Computed values

Compound; Case; Theory; Remark; ⁷¹Ga quadrupolar coupling constant C_Q [MHz]
InGaZnO4 quenched into the amorphous state at 3 K ps⁻¹; Ga atom (bonded to 4 O at 1.83 to 1.86 Å) (the higher in coupling of 2 such), pristine structure from quench run 7; LAK on r2SCAN geometries; "such values missed their lab check; a learned potential made the glass"; 12.8